First-principles data

Ba₄OSSe₂ (Imma) | r2SCAN+rVV10 | electron DOS mass mde: 0.55 m_e | CB effective density of states at 300 K: 1e+19 cm⁻³ | energy separation to the next conduction band: 0.06 eV | hole effective mass mp*: 1.1 m_e | m*_DOS,h: 1.5 m_e | Nv at 300 K: 4.6e+19 cm⁻³
C₁₄H₁₂CuN₂O₈S₂ (P-1) | r2SCAN+rVV10 | electron DOS mass mde: 14 m_e | CB effective density of states at 300 K: 1.3e+21 cm⁻³ | separation between the lowest conduction band and the next one of the same spin: 1.38 eV | separation between Ec↑ and Ec↓: 1.40 eV | hole effective mass mp*: 12 m_e | m*_DOS,h: 5.5 m_e
Rb3CaZn2F9 (P-3m1) | DFT (r2SCAN) | electron DOS mass mde: 0.52 m_e | CB effective density of states at 300 K: 9.3e+18 cm⁻³ | energy separation to the next conduction band: 2.84 eV | hole effective mass mp*: 3.6 m_e | m*_DOS,h: 14 m_e | Nv at 300 K: 1.4e+21 cm⁻³
Cs₃Se₄Ta (Pnma) | r2SCAN+rVV10 | electron DOS mass mde: 2.4 m_e | CB effective density of states at 300 K: 9.4e+19 cm⁻³ | energy separation to the next conduction band: 0.00 eV | hole effective mass mp*: 5.7 m_e | m*_DOS,h: 5.5 m_e | Nv at 300 K: 3.2e+20 cm⁻³
BBaSe₄Y (P2₁/m) | r2SCAN+rVV10 | electron DOS mass mde: 0.98 m_e | CB effective density of states at 300 K: 2.4e+19 cm⁻³ | energy separation to the next conduction band: 0.72 eV | hole effective mass mp*: 0.65 m_e | m*_DOS,h: 1.0 m_e | Nv at 300 K: 2.5e+19 cm⁻³
BaCaH₂O₈P₂ (P2₁/c) | DFT (r2SCAN) | electron DOS mass mde: 0.51 m_e | CB effective density of states at 300 K: 9.2e+18 cm⁻³ | energy separation to the next conduction band: 0.72 eV | hole effective mass mp*: 12 m_e | m*_DOS,h: 8.5 m_e | Nv at 300 K: 6.2e+20 cm⁻³
O₂₅Ta₄Y₁₀ (Pm) | DFT (r2SCAN) | electron DOS mass mde: 1.1 m_e | CB effective density of states at 300 K: 2.8e+19 cm⁻³ | energy separation to the next conduction band: 0.05 eV | hole effective mass mp*: 6.4 m_e | m*_DOS,h: 3.3 m_e | Nv at 300 K: 1.5e+20 cm⁻³
laihunite (Fe₃O₈Si₂) | r2SCAN+U | electron DOS mass mde: 17 m_e | CB effective density of states at 300 K: 1.7e+21 cm⁻³ | separation between the lowest conduction band and the next one of the same spin: 0.00 eV | m*_DOS,h: 25 m_e | Nv at 300 K: 3e+21 cm⁻³ | VB1–VB2 splitting in the spin channel of the VBM: 0.93 eV
Cl₈K₂NpPb (P2/m) | r2SCAN+rVV10 | electron DOS mass mde: 6.2 m_e | CB effective density of states at 300 K: 3.8e+20 cm⁻³ | separation between the lowest conduction band and the next one of the same spin: 0.00 eV | separation between Ec↑ and Ec↓: 1.00 eV | hole effective mass mp*: 2.8 m_e | m*_DOS,h: 2.0 m_e
C₂H₆NI₂ (P-1) | r2SCAN+rVV10 | electron DOS mass mde: 5.1 m_e | CB effective density of states at 300 K: 2.9e+20 cm⁻³ | energy separation to the next conduction band: 2.75 eV | hole effective mass mp*: 1.5 m_e | m*_DOS,h: 1.9 m_e | Nv at 300 K: 6.5e+19 cm⁻³
LaP5O14 (P1) | DFT (r2SCAN) | electron DOS mass mde: 45 m_e | CB effective density of states at 300 K: 7.6e+21 cm⁻³ | energy separation to the next conduction band: 0.00 eV | hole effective mass mp*: 33 m_e | m*_DOS,h: 15 m_e | Nv at 300 K: 1.5e+21 cm⁻³
Cl₅CsFeK₂ (I4/mcm) | r2SCAN+U+rVV10 | electron DOS mass mde: 22 m_e | CB effective density of states at 300 K: 2.6e+21 cm⁻³ | separation between the lowest conduction band and the next one of the same spin: 0.42 eV | m*_DOS,h: 18 m_e | Nv at 300 K: 1.9e+21 cm⁻³ | VB1–VB2 splitting in the spin channel of the VBM: 0.58 eV
Na₃Pu₂S₆Sc (C2/m) | DFT (r2SCAN) | electron DOS mass mde: 18 m_e | CB effective density of states at 300 K: 2e+21 cm⁻³ | separation between the lowest conduction band and the next one of the same spin: 0.00 eV | m*_DOS,h: 22 m_e | Nv at 300 K: 2.6e+21 cm⁻³ | VB1–VB2 splitting in the spin channel of the VBM: 0.00 eV
Br₈PuZn₂ (C2/m) | r2SCAN+rVV10 | electron DOS mass mde: 9.6 m_e | CB effective density of states at 300 K: 7.5e+20 cm⁻³ | separation between the lowest conduction band and the next one of the same spin: 0.27 eV | hole effective mass mp*: 2.0 m_e | m*_DOS,h: 2.9 m_e | Nv at 300 K: 1.2e+20 cm⁻³
CaGa4Se7 (Pmn21) | r2SCAN+rVV10 | electron DOS mass mde: 0.29 m_e | CB effective density of states at 300 K: 3.8e+18 cm⁻³ | energy separation to the next conduction band: 0.13 eV | hole effective mass mp*: 1.5 m_e | m*_DOS,h: 3.0 m_e | Nv at 300 K: 1.3e+20 cm⁻³
As₂CsH₂O₈Sc (P2₁/c) | DFT (r2SCAN) | electron DOS mass mde: 0.56 m_e | CB effective density of states at 300 K: 1e+19 cm⁻³ | energy separation to the next conduction band: 0.28 eV | hole effective mass mp*: 5.3 m_e | m*_DOS,h: 4.6 m_e | Nv at 300 K: 2.5e+20 cm⁻³
C₁₂H₁₈CuN₄O₄ (P2₁) | r2SCAN+rVV10 | electron DOS mass mde: 16 m_e | CB effective density of states at 300 K: 1.6e+21 cm⁻³ | separation between the lowest conduction band and the next one of the same spin: 1.69 eV | m*_DOS,h: 16 m_e | Nv at 300 K: 1.6e+21 cm⁻³ | VB1–VB2 splitting in the spin channel of the VBM: 0.17 eV
BiGaO₃ (R-3) | r2SCAN+rVV10 | electron DOS mass mde: 3.7 m_e | CB effective density of states at 300 K: 1.8e+20 cm⁻³ | energy separation to the next conduction band: 0.65 eV | hole effective mass mp*: 1.7 m_e | m*_DOS,h: 6.4 m_e | Nv at 300 K: 4.1e+20 cm⁻³
Br₇Cu₂Pb₂ (C2/m) | r2SCAN+rVV10 | electron DOS mass mde: 7.9 m_e | CB effective density of states at 300 K: 5.5e+20 cm⁻³ | separation between the lowest conduction band and the next one of the same spin: 2.26 eV | hole effective mass mp*: 4.9 m_e | m*_DOS,h: 4.8 m_e | Nv at 300 K: 2.6e+20 cm⁻³
C₁₇H₁₄O₄ (P-1) | r2SCAN+rVV10 | electron DOS mass mde: 3.9 m_e | CB effective density of states at 300 K: 1.9e+20 cm⁻³ | energy separation to the next conduction band: 0.06 eV | hole effective mass mp*: 35 m_e | m*_DOS,h: 14 m_e | Nv at 300 K: 1.3e+21 cm⁻³
K4BaPu3O12 (Im-3m) | DFT (r2SCAN) | electron DOS mass mde: 10 m_e | CB effective density of states at 300 K: 8.1e+20 cm⁻³ | separation between the lowest conduction band and the next one of the same spin: 0.00 eV | separation between Ec↑ and Ec↓: 1.08 eV | hole effective mass mp*: 1.4 m_e | m*_DOS,h: 1.3 m_e
Ag₃F₁₂Sb (P-1) | DFT (r2SCAN) | electron DOS mass mde: 1.5 m_e | CB effective density of states at 300 K: 4.8e+19 cm⁻³ | separation between the lowest conduction band and the next one of the same spin: 0.81 eV | separation between Ec↑ and Ec↓: 0.12 eV | hole effective mass mp*: 3.6 m_e | m*_DOS,h: 4.2 m_e
C₂Cl₃Cs₂NO₅Ru (P-1) | DFT (r2SCAN) | electron DOS mass mde: 7.8 m_e | CB effective density of states at 300 K: 5.5e+20 cm⁻³ | energy separation to the next conduction band: 0.01 eV | m*_DOS,h: 14 m_e | Nv at 300 K: 1.3e+21 cm⁻³ | VB1–VB2 splitting: 0.02 eV
C₂₂H₂₈N₂O₄ (P-1) | r2SCAN+rVV10 | electron DOS mass mde: 9.5 m_e | CB effective density of states at 300 K: 7.3e+20 cm⁻³ | energy separation to the next conduction band: 0.01 eV | hole effective mass mp*: 7.2 m_e | m*_DOS,h: 8.7 m_e | Nv at 300 K: 6.4e+20 cm⁻³
BaO₄Sm₂ (Pnma) | DFT (r2SCAN) | electron DOS mass mde: 0.74 m_e | CB effective density of states at 300 K: 1.6e+19 cm⁻³ | energy separation to the next conduction band: 0.37 eV | hole effective mass mp*: 4.2 m_e | m*_DOS,h: 3.7 m_e | Nv at 300 K: 1.8e+20 cm⁻³
AsCl₄P₃Sr₈ (R-3m) | r2SCAN+rVV10 | electron DOS mass mde: 1.1 m_e | CB effective density of states at 300 K: 2.9e+19 cm⁻³ | energy separation to the next conduction band: 0.00 eV | hole effective mass mp*: 2.9 m_e | m*_DOS,h: 4.6 m_e | Nv at 300 K: 2.5e+20 cm⁻³
C4H14N3O12S2Tb (P-1) | r2SCAN+rVV10 | electron DOS mass mde: 14 m_e | CB effective density of states at 300 K: 1.4e+21 cm⁻³ | energy separation to the next conduction band: 0.01 eV | hole effective mass mp*: 8.9 m_e | m*_DOS,h: 6.7 m_e | Nv at 300 K: 4.3e+20 cm⁻³
F₄MoTl (C2/c) | r2SCAN+U | electron DOS mass mde: 0.61 m_e | CB effective density of states at 300 K: 1.2e+19 cm⁻³ | separation between the lowest conduction band and the next one of the same spin: 0.21 eV | hole effective mass mp*: 3.9 m_e | m*_DOS,h: 5.9 m_e | Nv at 300 K: 3.6e+20 cm⁻³
RbSe₅Tl (Cm) | r2SCAN+rVV10 | electron DOS mass mde: 0.66 m_e | CB effective density of states at 300 K: 1.3e+19 cm⁻³ | energy separation to the next conduction band: 0.86 eV | hole effective mass mp*: 0.57 m_e | m*_DOS,h: 0.66 m_e | Nv at 300 K: 1.3e+19 cm⁻³
Cl₆CsIn₂K₃ (C2/m) | r2SCAN+rVV10 | electron DOS mass mde: 1.2 m_e | CB effective density of states at 300 K: 3.2e+19 cm⁻³ | energy separation to the next conduction band: 0.02 eV | hole effective mass mp*: 11 m_e | m*_DOS,h: 12 m_e | Nv at 300 K: 9.8e+20 cm⁻³
LiSe₃SrY (C2/m) | r2SCAN+rVV10 | electron DOS mass mde: 0.45 m_e | CB effective density of states at 300 K: 7.6e+18 cm⁻³ | energy separation to the next conduction band: 0.76 eV | hole effective mass mp*: 0.84 m_e | m*_DOS,h: 1.6 m_e | Nv at 300 K: 4.9e+19 cm⁻³
SrMgF₄ (strontium magnesium tetrafluoride) (Cmc2₁) | DFT (r2SCAN) | electron DOS mass mde: 0.57 m_e | CB effective density of states at 300 K: 1.1e+19 cm⁻³ | energy separation to the next conduction band: 1.98 eV | hole effective mass mp*: 7.6 m_e | m*_DOS,h: 16 m_e | Nv at 300 K: 1.6e+21 cm⁻³